PET-OMAD-S (machine-learned potential) gives Cd2HgTe3 [C222, #21] (biaxially strained by +3% in the (001) plane) a mean atomic volume of 34.9 Å3/atom. r²SCAN+rVV10 predicts that defect chalcopyrite CdAl2Te4 [I-4] has an average electron effective mass of 0.31 m_0. PBEsol gives ZnP4 [P21/c] (on the lattice of CdP4) a direction-averaged hole mass mh (harmonic mean) of 0.236 m_0. PBEsol gives GaInNSb [P3m1, #156] (P = 1.5 GPa) a D(E) averaged from about 0.2 eV below to about 0.2 eV above EF of 0.205 states/eV per atom and a mean magnitude of the group velocity on the Fermi surface of 3.986 10⁵ m/s. PBEsol gives Co2Pd [P-3m1, #164] (biaxially strained by -3% in the (0001) plane) a mean atomic volume of 11.5 Å3/atom. PBEsol gives PbSSnTe [R3m, #160] (biaxially strained by -1.2% in the (0001) plane) a mean atomic volume of 27.9 Å3/atom. PBEsol gives BLaN2 [P-1, #2] (biaxially strained by -1.5% in the (010) plane) a strain energy Es of 4.674 meV atom⁻¹ and an average in-plane stress (tensile positive) of -3.955 GPa. PET-OMat-S (machine-learned potential) gives MgPbSe2 [P3m1, #156] a formation energy from the elements of -0.78 eV atom⁻¹. PBE predicts that HgMgSeTe [R3m, #160] has an elastic constant C33 of 54.15 GPa, an elastic constant C44 of 9.63 GPa, a Hill-averaged Poisson ratio of 0.348, a polycrystalline P-wave velocity of 3.098 km s⁻¹, a polycrystalline shear wave velocity of 1.494 km s⁻¹ and a Debye temperature (elastic) of 156.6 K. r²SCAN+rVV10 predicts that indium suboxide (In2O) [Pn-3m, #224] has a D(E) averaged from about 0.2 eV below to about 0.2 eV above EF of 0.439 states/eV per atom, an elastic constant C11 of 89.84 GPa, an elastic constant C12 of 53.84 GPa and an elastic constant C44 of -9.38 GPa. PBEsol gives matlockite-type BaFI (uniaxial strain ∥ [100]: +0.8%) (remark: without LO-TO splitting) a highest-frequency Γ mode without LO–TO splitting of 243 cm^-1. PBEsol predicts that In2TeS [Cm] has a ΔE relative to the Fmmm configuration of -9.634 meV atom⁻¹.